formula & space group & system & theory & remark & result & experimental value \\
\hline
trigonal Na3Cl2I(11-20) surface & P-3m1 & 8.5 Å thick film & hybrid DFT (HSE06) & - & theoretical minimum direct energy gap 4.375 eV & - \\
trigonal hafnium ditelluride & P-3m1 & freestanding sheet, number of layers: 3 & DFT (LDA) & - & electronic density of states near the Fermi level (within about 0.2 eV) 0.294 states/eV per atom & - \\
MgZn3O4 & Pm-3m & - & DFT (PBEsol) & - & highest Γ-point phonon frequency of the simulation cell 474.6 cm⁻¹; energy of mixing ΔE_mix (reference states: MgO and ZnO, both in space group Fm-3m) -6.230 meV/atom & - \\
tetragonal hafnium dioxide(100) surface & P42/nmc & 7.2 Å thick film & HSE06@PBE & - & electron affinity χ 1.54 eV & HfO2 (phase not stated): electron affinity 2.5 eV \\
rhombohedral Sn2SeTe & R-3m & neutral selenium self-interstitial, 28-site supercell & DFT (PBEsol) & - & maximum change in position of a host atom 1.173 angstrom & - \\
monoclinic Cu3In2AlO6 & C2/m & - & RPBE & - & average electron effective mass 0.48 m_0 & - \\
trigonal Mg3Sn2SiN6 & P31m & - & DFT (PBE) & doubtful & G_VRH 64.86 GPa; VRH Young's modulus 166.2 GPa; Hill-averaged Poisson ratio 0.281; longitudinal sound speed in the polycrystalline material 6.918 km/s; speed of sound (shear waves, polycrystal) 3.819 km/s; Debye temperature from elastic wave velocities 536.8 K & - \\
trigonal BaNa2S2 & P-3m1 & neutral sulfur self-interstitial, 30-site supercell & DFT (PBEsol) & - & maximum change in position of a host atom 1.049 angstrom & - \\
4H-silicon carbide & - & substitutional nitrogen on the carbon site (site 1 of 2), substituted fraction x = 1/16 & DFT (PBEsol) & doubtful & ΔE_sub -0.30 eV & - \\
Al2AsSb & R3m & (11-20) surface, 8.5 Å film & SCAN & - & theoretical minimum direct energy gap 1.519 eV & - \\
vanadium aluminum carbide MAX phase(10-10) surface & - & 5.0 Å thick film & DFT (r2SCAN) & doubtful: it includes the strain energy of another functional's geometry & surface energy per unit area 2.99 J m-2 & - \\
shandite Co3Sn2S2 & - & substitutional antimony on the tin site (8-fold site), 12.5% Sb doping & DFT (PBE) & - & theoretical ε(lowest unoccupied) − ε(highest occupied) 0.000 eV & - \\
monoclinic ZrMoSe2Te2 & Pm & - & r2SCAN+rVV10 & - & electronic density of states near the Fermi level (within about 0.4 eV) 0.482 states/eV per atom & - \\
monoclinic Si5Ge2Sn3 & Cm & - & RPBE & - & V/N 26.1 Å³ per atom & - \\
MnP-type nickel monosilicide(001) surface & - & 10.9 Å thick film & vdW-DF-C09 & - & electron work function 4.33 eV & NiSi (Pnma): work function 4.84 eV \\
TiSnSi2O8 & Pm & - & rigid-ion Morse (force field) & - & highest Γ-point phonon frequency of the simulation cell 947.4 cm⁻¹; energy of mixing ΔE_mix (reference states: SnSiO4 and TiSiO4, both in space group Pmn21) 4.401 meV/atom & - \\